DFT results

Q: What does r²SCAN give for Mo3Al [Pm-3n] (Cr3Si-type crystal, [110] shear loading on (001), cell otherwise free to relax)?
A: The volume strain εV under 21% applied shear strain is 1.8 %, the volume strain εV under 24.5% applied shear strain is 2.4 %, the volume strain εV under 28% applied shear strain is 3.1 %, the volume strain εV under 31.5% applied shear strain is 3.9 %, the volume strain εV under 35% applied shear strain is 4.8 % and the volume strain εV under 38.5% applied shear strain is 5.9 %.

Task: estimate the PBE0-D3(BJ)/SMD//B3LYP-D4 result for the aqueous oxidation of the Si-H bond of Si-H at a corner of a ten-atom cage cut from silicon and capped with H, as on a (111) face (a cluster model of silicon) by H2O2 with NH3 (3 further explicit waters, etchant at 1 mol/L, its parts already together, multistep oxidation) (remark: this method missed its lab check; the change with temperature is unreliable).
Answer: log10 of the Eyring rate constant per bond (s⁻¹) at 80 °C and 1 M preassociated etchant -3.5